Simulation summary

We ran r2SCAN meta-GGA on an O atom (bonded to 2 Ga and 1 Zn; 3.86 Å from the defect) at an O vacancy holding two H (charge +2; as one H on metal and a hydroxyl; the missing O was bonded to 2 Ga and 1 Zn; nearest metals Ga at 1.8 Å, Zn at 2.0 Å, Ga at 2.7 Å, Zn at 3.1 Å and Zn at 3.6 Å) in reduced-density amorphous InGaZnO₄ (ρ = 5.24 g cm⁻³) (remark: such values missed their lab check; a learned potential made the glass) and found that its oxygen-17 quadrupolar coupling C_Q is 5.23 MHz and its electric field gradient asymmetry parameter is 0.20.